DFT results

According to r2SCAN meta-GGA, Fe2CoPt5 (Pbam, #55) has a μ_0M_s of 1.10 T and a spin polarisation at the Fermi level of -16 %.